Simulation summary

DFT (r2SCAN) gives a neutral vacant molybdenum site (site 5 of 8) in Ge$_{4}$Mo$_{9}$Si$_{2}$W (P1, no. 1) (32-atom host supercell) an average displacement of first-nearest-neighbor atoms away from the defect site of -0.049 angstrom and a maximum atomic displacement in the host lattice of 0.189 angstrom.
hybrid DFT (HSE06) predicts that AgGa$_{2}$Pt$_{2}$ (P4/mbm, no. 127) has a density of states N(E) averaged over approximately E$_{F}$ ± 0.2 eV of 0.170 states/eV per atom.
DFT (LDA) gives a freestanding sheet of Ca$_{2}$I$_{6}$Mn (R$\bar{3}$, no. 148) (2 monolayers) a largest on-site spin moment of 4.296 Bohr magnetons.
DFT-PBEsol gives a neutral vacant molybdenum site (site 1 of 2) in MoN$_{2}$Zr (R$\bar{3}$, no. 148) (48-atom supercell, referenced to the pure elements) an E$_{f}$ of 2.1 eV.
DFT (r2SCAN) predicts that the (101) surface of V3Ni2 (I4/mmm) (9.9 Å film) has a specific surface energy of 3.1 J m⁻².
DFT-PBEsol gives substitutional hafnium on the aluminum site in B2 AlRu (sublattice concentration 1/16) a substitution energy of -0.3 eV.
GAM predicts that a (100) slab of Au$_{3}$In$_{5}$Sb (Imm2, no. 44) (9.3 Å thin film) (remark: doubtful: it includes the strain energy of another functional's geometry) has a specific surface energy of 0.2 J m⁻².
hybrid DFT (HSE06) gives a slab model of the (110) surface of CaO$_{3}$Sn (slab thickness of about 12 Å, indexed in the ordered cell, Ca atoms nearest the surface replaced with Ba) (remark: doubtful: the cells may differ in a second way, such as a distortion that only some of them made, so their differences needn't come from the stated change) a computed band gap of 3.5 eV.